DFT results

The (100) surface of Y2SiS [I41/amd] (11.2 Å film) was studied in DFT-PBEsol, where its E_surf equals 0.83 J m⁻².
Within HSEsol, the (110) surface of titanium vanadium oxide (TiVO4) [C222_1, no. 20] (t_film = 13.8 Å) (remark: doubtful: it includes the strain energy of another functional's geometry) is found to have an E_surf of 1.02 J m⁻².
The (110) surface of Mg-In-Bi compound MgInBi [F-43m, no. 216] (t_film = 7.4 Å) was studied in PET-OMAD-S (machine-learned potential), where its E_surf equals 0.47 J m⁻².
Within DFT (r2SCAN), the (110) surface of ruthenium iron phosphide (RuFeP4) [P2/m, no. 10] (t_film = 4.9 Å) is found to have an E_surf of 0.96 J m⁻².